We ran PBEsol on a kink in a densely packed, square-faceted step of type A on the (111) facet of cobalt metal (Fm-3m) (using the kinked (659) surface without reconstruction, kink separation 8.6 Å, terraces of width 8.1 Å) and found that its reduction in kink energy due to relaxation is 29 meV and its additional missing neighbours per kink compared with the unkinked step (within 2.94 Å) is 1.